DFT results

## protolytic elimination of HCl from BCl₃ + CH₃CH₂OH to form BCl₂OCH₂CH₃ in the gas phase
PBE0-D3(BJ)//ωB97X-D3(BJ) results
ΔrH(298 K): -64.9 kJ mol⁻¹

## SiHCl₂ + HF abstraction channel of the gas-phase F + SiH₂Cl₂ reaction
PBE0-D3(BJ)//ωB97X-D3(BJ) results
ΔrH(298 K): -185.4 kJ mol⁻¹

## gas-phase reaction MoOCl4 + Si(OH)3(Si(OH)3) → MoO(Si(OH)3)Cl3 + SiCl(OH)3, second reactant: a molecular model of an oxygen vacancy, which is an Si-Si bond; surface modeled: silica
PBE0-D3(BJ)//ωB97X-D3(BJ) results
remark: not checked against measurements; a species has a lower, rearranged form
ΔrH(298 K): -88.9 kJ mol⁻¹

## protolytic elimination of CH₃OH from Ta(CH₃O)₅ + HI to form Ta(CH₃O)₄I in the gas phase
PBE0-D3(BJ)//ωB97X-D3(BJ) results
remark: the same calculation in ωB97M-V missed its lab check on transition metals' reaction enthalpies
ΔrH(298 K): -31.5 kJ mol⁻¹